The etch step (*O)3Ge(OH) + HF(g) → (*O)3GeF + H2O(g) (HF replacing OH; Ge in place of the reacting Si atom) on α-cristobalite SiO2(101) with 4.9 single silanols per nm² (1.63 nm² cell) was studied in HSE06-D3(BJ)//r2SCAN+rVV10, where its calculated electronic band gap of the thin slab prior to the step, with surface states included equals 7.52 eV, its slab valence band maximum (VBM) including surface states, relative to vacuum, before reaction equals -9.22 eV, its pre-reaction lowest unoccupied energy level of the slab with respect to vacuum equals -1.70 eV, its calculated band gap of the thin slab at the transition state, including surface states equals 7.28 eV, its calculated thin-slab band gap including surface states after the reaction step and removal of any gaseous product equals 7.53 eV and its E_HOMO − E_vac of the slab (after the step, any gaseous product desorbed) equals -9.20 eV.
The reaction AlCl3(g) → AlCl2* + Cl* (dissociative adsorption) at the two atoms of one dimer (bare Si and bare Si) on otherwise Cl-covered Si(001)-2×1 (2.36 nm² cell) was studied in HSE06-D3(BJ)//r2SCAN+rVV10 (remark: its k-points omit Γ, so the gap may be too wide), where its calculated thin-slab band gap with surface states for the starting surface equals 1.56 eV, its highest occupied orbital energy E_HOMO of the unreacted slab (vacuum level at zero) equals -6.31 eV, its lowest unoccupied energy level of the starting slab with respect to vacuum equals -4.75 eV, its calculated thin-slab band gap including surface states at the transition state equals 2.29 eV and its calculated thin-slab band gap including surface states with the products adsorbed equals 2.29 eV.
Within HSE06-D3(BJ)//r2SCAN+rVV10, the etch step (*N)3SiF + HCl(g) → (*N)2SiClF + *NH (HCl breaking the Si-N back bond) on a-Si3N4 surface at coverages of 4.3 nm⁻² for NH2 and 4.3 nm⁻² for NH (cleavage of the 1.74 Å bond of the Si initially coordinated by F at 1.61 Å and N at 1.74, 1.74 and 1.75 Å, cell area 1.16 nm²) (remark: its edge-sharing tetrahedra may be unusually reactive; one patch of a glass that a learned potential made; one site of one small amorphous model; the surface is metastable, as it has a lower form) is found to have a calculated band gap of the thin slab with adsorbed products, including surface states of 4.69 eV.